We ran ωB97X-D3(BJ) on the transition structure for formation of SiF(CH2CH3)3 and Zn(C2H5)F via gas-phase ligand exchange of SiF2(CH2CH3)2 with Zn(C2H5)2 (on the singlet surface) and found that its magnitude of the imaginary frequency is 154 cm-1, its Si-Zn distance (additional bond between the two reactants) is 2.67 Å, its Si-Zn Mayer bond order (additional bond between the two reactants) is 0.14 and its total Hirshfeld charge on the first reactant's atoms is -0.17 e.
We ran optB88-vdW//rev-vdW-DF2 on the surface reaction CH3OH_ads → CH2OH_ads + H_ads on Ru(10-15) with 8.9 × 10¹⁴ cm⁻² of preadsorbed CO (1.35 nm² of surface per periodic cell) (remark: the same calculation in rev-vdW-DF2 missed its lab check on clean surfaces' barriers; the barrier may be too high, as the path starts above the reactants' lowest state; the layer rearranges into a higher form than its reference, and a lower one may exist; the search may have missed a lower arrangement of the layer) and found that its activation barrier from the adsorbed reactant is 0.92 eV, its reverse activation barrier from the separately adsorbed products is 0.47 eV and its energy of the transition state less that on the clean surface, both relative to the gas is 0.49 eV.
When the etch step F2(g) → F (on a further Si and a further Ge) + F (on the site's own Ge), with the surface's Si-Ge parted (the first reaction of F2 near the Ge-Ge back bond of (*Ge)GeF3; once the site has reacted with 2 F2) on Si0.5Ge0.5(100)-(2×1), with one F on each dimer atom (1.22 nm² cell) is calculated with transition-state theory on HSE06-D3(BJ)//r²SCAN+rVV10 (remark: r2SCAN+rVV10 missed its lab check on barriers; a lower path may exist; another bond may react more easily; one random arrangement of the alloy; the saddle may be that of another motion), the log10 of the rate of crossing the barrier in s⁻¹ (from the gas at 1 Torr, per free site, 25 °C) is 2.1, the log10 of the rate of crossing the barrier in s⁻¹ (from the gas at 1 Torr, per free site, 250 °C) is 2.7 and the log10 of the rate of crossing the barrier in s⁻¹ (from the gas at 1 Torr, per free site, 600 °C) is 3.1.
We ran DFT (r2SCAN) on interstitial Mo in orthorhombic TiSi (Pnma) (remark: not checked against measurements; it pushes an atom of Si off its site) and found that its solution energy (against bulk Mo) is 5.47 eV.
When an H atom (neighbours Zn at 1.80 Å (which has 3 O), In at 1.92 Å (4 O), Zn at 2.15 Å (4 O); nearest O at 2.60 and 2.73 Å) at an O vacancy holding one H (charge -1; as H on metal; the missing O was bonded to 2 In and 2 Zn; nearest metals Zn at 1.8 Å, In at 1.8 Å, Zn at 2.3 Å, In at 2.3 Å and Zn at 3.3 Å) in amorphous InZnO_x (In/Zn = 2/1) is calculated with HSE06 on r²SCAN geometries (remark: such values missed their lab check, which had only other elements; a learned potential made the glass; the structure isn't a minimum in HSE06; it may ionize in a larger cell; metals trap two of the electrons, and in HSE06 such forms are almost never as stable as charge +1), the quadrupole coupling C_Q of ²H is 0.051 MHz and the field-gradient asymmetry η is 0.44.
When a pair made of Li incorporated on the Ga sublattice and Sn incorporated on the Ga sublattice in wurtzite GaN (P63mc) (charge -1, Cs symmetry, local vibrational mode: the 3rd highest of 9, mostly of atoms other than the defect's Li) is calculated with HSE06 at r²SCAN's lattice (remark: may lie within the host's longitudinal optical band), the harmonic wavenumber is 760 cm-1.
We ran ωB97X-D3(BJ) on the gas-phase ligand exchange WH2Cp2 + Al(N(CH3)2)3 → WH(N(CH3)2)Cp2 + AlH(N(CH3)2)2 and found that its reaction entropy at 298 K and 1 bar is 15.6 J/(mol K) and its zero-point contribution to the reaction enthalpy is -3.7 kJ/mol.
When the reaction O3* → O2* + O* on Ir(111) precovered with 7.8 CO per nm² (1.03 nm² cell) is calculated with optB88-vdW//rev-vdW-DF2 (remark: not checked against measurements; the layer rearranges into a higher form than its reference, and a lower one may exist; an adsorbed state may be short-lived; it may split as it lands), the reaction energy (each species adsorbed separately) is -2.03 eV.
When the etch reaction LiF(s) + PEt3(g) → LiF(PEt3)(g) of bulk LiF (Fm-3m) is calculated with RPBE//r²SCAN+rVV10 (remark: only r2SCAN+rVV10 has a lab check's verdict), the overall reaction energy per atom removed is 1.67 eV.
We ran rev-vdW-DF2 on r²SCAN+rVV10 geometries on the reaction S-S + H2 → S-H + H-S of one molecule with one S-S bond in amorphous GeS2 (at one 2.06 Å bond picked for a low transition state, for a low product and as typical, with the attacked S bonded to 1 S and 1 Ge, and the leaving S to 1 S and 1 Ge at an angle of 101° to the bond) (remark: the same calculation in r2SCAN+rVV10 missed its lab check on reaction energies; a learned potential made the glass) and found that its reaction energy (from the free gas and the empty glass, negative if favourable) is -0.93 eV.
We ran hybrid DFT (HSE06) on C on O's site next to F on O's site in HfZrO4 (Pc) (polar orthorhombic phase, Hf and Zr in alternate (001) planes, charge 0, spin 1/2, on the O site with 1 Hf and 2 Zr at a mean 2.11 Å and the O site with 2 Hf and 2 Zr at a mean 2.19 Å, about C1 symmetry, nucleus: Zr with 6 O at 2.04 to 2.32 Å and 1 C at 2.22 Å, 2.22 Å from the atom with the most spin) (remark: this charge is never the stable one; the isotropic part is numerically unsure by about 3 MHz; the isotropic part lacks core polarization) and found that its principal ⁹¹Zr hyperfine value (smallest in size) is -26.6 MHz, its principal ⁹¹Zr hyperfine value (middle in size) is -31.0 MHz and its principal ⁹¹Zr hyperfine value (largest in size) is -52.3 MHz.
When an ordered monolayer of the amine C6H7N (R-NH2 → RNH2*, R = phenyl) on bare Al(111) (4.15 molecules per nm², 2 per cell) is calculated with BEEF-vdW on rev-vdW-DF2 geometries (remark: not checked against measurements; a thicker slab binds a little more weakly; not every molecule is bonded to the surface), the reaction energy per molecule (from the uncoated surface and the gas, negative if favourable) is -0.60 eV.
We ran DFT-PBEsol on Sc- and W-codoped o-ZrO2 (Pca2₁), Sc at 6.25% and W at 3.12% of the cation sublattice (stress-free, one Zr29Sc2WO64 SQS, homogeneous ferroelectric reversal, oxygen shifting across the cation planes via the Pbcm phase) (remark: not checked against measurements) and found that its switching barrier is 134.8 meV per formula unit, its energy of the reversed state relative to the start, with the dopants left in place is 1.4 meV per formula unit and its spontaneous polarization (half the charge switched along c) is 67.3 μC/cm².
We ran hybrid DFT (HSE06) on a regular Ga-O bond near the interface of SiO2 on the polar faces of GaN (0.0 Å into the GaN from interface 1, the Ga face, (0001), of GaN against SiO2, total charge 0, reaction: among the atoms of Ga-O + HF, a step that breaks Ga-O, Ga-F and O-H and forms Ga-F, Ga-O and O-H) (remark: one path at one site in one model; a more direct path may be much lower; not checked against measurements) and found that its energy of the transition state relative to the neutral site alone and HF in the gas is -0.40 eV.
When an O vacancy near the interface of Si4O5N2 on Si(001) (4.7 Å into the amorphous Si4O5N2 from interface 1, total charge 0, reaction: among the atoms of Si-Si + HF, a step that breaks F-H and forms Si-H and Si-F) is calculated with HISS (remark: one path at one site in one model; the products have a lower arrangement; not checked against measurements), the energy of the final state relative to the neutral site alone and HF in the gas is -4.09 eV.
When an O atom (bonded to 1 In and 2 Ga; 2.91 Å from the defect) at interstitial H (charge +1; as a hydroxyl; nearest metals Ga at 2.5 Å, In at 2.6 Å, Ga at 2.7 Å, Ga at 2.8 Å and In at 3.2 Å) in amorphous InGaO_x (In/Ga = 1/2) is calculated with LAK on r²SCAN geometries (remark: such values missed their lab check; a learned potential made the glass), the quadrupole coupling C_Q of ¹⁷O is 5.81 MHz.
When tetragonal (P42/nmc) HfO2 co-doped with 6.25 at.% Y and 6.25 at.% V (cation basis) (cell and ions relaxed to zero stress, single Hf28Y2V2O64 SQS cell) is calculated with hybrid DFT (HSE06) (remark: not checked against measurements; the tetragonal cell is distorted, and is tetragonal only on average), the mean optical permittivity is 4.47.
We ran ωB97M-V//r²SCAN+rVV10 on the etch reaction CdF2(s) + CH3OH(g) → CdF(OCH3)(g) + HF(g) of bulk solid phase of CdF2 (Fm-3m) (remark: only r2SCAN+rVV10 has a lab check's verdict) and found that its overall reaction energy per atom removed is 3.64 eV.
When cyclo[C(CH3)(O)CHCHCHCH]* → (MeCp)* + O* on the Pt(111) surface is calculated with r²SCAN+rVV10//rev-vdW-DF2 (remark: the same calculation in rev-vdW-DF2 missed its lab check), the activation barrier from the adsorbed reactant is 0.93 eV.
When an oxygen vacancy in a stack of (001)-oriented monoclinic HfO2 between two Ti3AlC(001) electrodes (in m-HfO2, 4.1 Å from the outermost atomic plane of the electrode at interface 1, coordinated by 4 Hf, 7.5×10¹³ cm⁻²) is calculated with DFT (r2SCAN) (remark: one site in one model; not checked against measurements), the formation energy at the electrode's Fermi level (against O2 molecules) is 6.26 eV, the scavenging energy to move this site's O into the electrode (negative if favourable) (between the electrode's inner atoms) is 2.09 eV, the scavenging energy to move this site's O into the electrode (negative if favourable) (in a vacancy of C that the electrode already has) is 0.63 eV and the energy to move this site's O to the nearer interface (negative if favourable) is 0.67 eV.
We ran HSE06 on r²SCAN geometries on an O atom (bonded to 1 Ga and 2 Zn; 2.71 Å from the defect) at an O vacancy with one H 3.6 Å away (charge -1; as H on metal; the missing O was bonded to 4 Zn; the metals nearest to the vacant site are Zn at 1.6 Å, In at 1.6 Å, Zn at 1.9 Å, Zn at 3.3 Å and Zn at 3.5 Å) in In-Ga-Zn oxide (amorphous, 1:3:6 metal atomic ratio) (remark: such values missed their lab check; a learned potential made the glass; metals trap two of the electrons, and in HSE06 such forms are almost never as stable as charge +1) and found that its quadrupole coupling C_Q of ¹⁷O is 4.54 MHz.
When Nb on W's site in amorphous W50Si20N30 (mean over sites) is calculated with RPBE on r²SCAN geometries (remark: not checked against measurements; a learned potential made the glass), the substitution energy (against bulk Nb and bulk W) is -1.14 eV.
We ran HISS on interstitial oxygen near the interface between amorphous HfO2 and the underlying amorphous InGaZnO4 (0.7 Å into the amorphous InGaZnO4 from interface 1, bonded to 1 In + 1 O at charge +1, bonded to 1 Ga + 1 In + 1 Zn at charge -2, Fermi level at the VBM of amorphous InGaZnO4, against O2 molecules) (remark: one site in one model; the defect moves or rebonds away from this site; its depth differs with its charge; not checked against measurements) and found that its formation energy (charge -1) is 4.20 eV.
When an Al atom (in CH3AlCl; bonded to C and Cl, and to 2 O of the surface) of reacted AlMe2Cl (split into CH3AlCl (on O) and C2H6 (with CH3 from the slab, with no bond to the surface)) on α-cristobalite SiO2(101) with 4.9 OCH3 per nm² (coverage 0.61 per nm²) is calculated with HSE06 ΔSCF on r²SCAN+rVV10 geometries (remark: its lab check passed, but had no case like this; its calibration, in a metal, may not carry over; other products may be lower), the core-level Al 2p3/2 binding energy (from the vacuum level of the adsorbate-free surface, calibrated to one measured line) is 78.71 eV.